With HSE06 hybrid DFT, we obtain for the complex formed by Zr incorporated on the Y sublattice and a missing O atom in cubic Y$_2$O$_3$ (space group No. 206) (charge 0, spin 1/2, on the Y site with 6 O at a mean 2.28 Å, about C1 symmetry, nucleus: Y with 5 O at 2.22 to 2.35 Å, 3.76 Å from the atom with the most spin) (remark: the isotropic part lacks core polarization) an A$_{iso}$(⁸⁹Y) of -16.3 MHz and an axial component b of the ⁸⁹Y hyperfine tensor (where A∥ = a + 2b) of -1.70 MHz.